First-principles data

the SiHCl₃* → SiHCl₂* + Cl* step on Si-terminated CoSi₂(111) at a CH₂CHCH₂ precoverage of 6.3 nm⁻² (1.12 nm² cell) was studied in harmonic transition-state theory on rev-vdW-DF2 (remark: this method missed its lab check on clean surfaces' barriers; the surface itself rearranges; the layer rearranges into a higher form than its reference, and a lower one may exist; an adsorbed state may be short-lived; the search may have missed a lower arrangement of the layer; the barrier may be too low, as DFT didn't follow the whole path), where its log10 of the backward rate constant in s⁻¹ (300 °C, per site at unit coverages) equals -6.0.